crystal; space group; case; functional; result
Co2HfSi2; I4/mmm; Fe_Co, 25% Fe-doped; PBE; density of states within about 0.4 eV of the Fermi level 0.567 states/eV per atom
Cu4TiP2As2; P4/mmm; neutral As-on-Ti antisite, 36-atom cell; r2SCAN; density of states within about 0.4 eV of the Fermi level 0.480 states/eV per atom
TiTaNb2N4; P3m1; V_N^{0} (next to 3 Nb and 3 Ta), 32 atoms/cell; optB88-vdW; density of states within about 0.4 eV of the Fermi level 0.380 states/eV per atom
GeSi4C; P3m1; As_Ge, at a (0001) biaxial strain of -2% (ordered structure's axes), site fraction 1/4; GFN1-xTB (tight binding); density of states within about 0.4 eV of the Fermi level 0.227 states/eV per atom
Fe3CoPdNi; P4mm; -; r2SCAN; "density of states within about 0.4 eV of the Fermi level 0.662 states/eV per atom; spin polarisation near the Fermi level -60.53 %; largest spin moment on one atom 3.133 μB"
IrCo3; Cmmm; -; PBE; "density of states within about 0.4 eV of the Fermi level 1.249 states/eV per atom; spin polarisation near the Fermi level -38.46 %; largest spin moment on one atom 1.832 μB"
TaNb5C6; P-6; neutral Nb vacancy (site 2 of 4), 36-atom cell; PBEsol; density of states within about 0.4 eV of the Fermi level 0.352 states/eV per atom
Hf3N2; C2/m; -; PBE; density of states within about 0.4 eV of the Fermi level 0.366 states/eV per atom
TiWSi4; F222; Zr_Ti, substitution level 1/6; PBE; density of states within about 0.4 eV of the Fermi level 0.339 states/eV per atom
Hf3TaC4; P4/mmm; Mo substituting for Ta, 1 in 4; r2SCAN; density of states within about 0.4 eV of the Fermi level 0.219 states/eV per atom
HfZrNbN3; Imm2; -; PBE; density of states within about 0.4 eV of the Fermi level 0.345 states/eV per atom
Li2Fe2PAs; P4mm; -; PBE; density of states within about 0.4 eV of the Fermi level 0.534 states/eV per atom
CSi3; P3m1; -; RPBE; density of states within about 0.4 eV of the Fermi level 0.217 states/eV per atom
Cu; -; -; PBE; density of states within about 0.4 eV of the Fermi level 0.275 states/eV per atom
HfNb3O8; Pmmm; -; LDA; density of states within about 0.4 eV of the Fermi level 0.449 states/eV per atom
Mo3GeSi5; Cm; -; PBEsol; density of states within about 0.4 eV of the Fermi level 0.140 states/eV per atom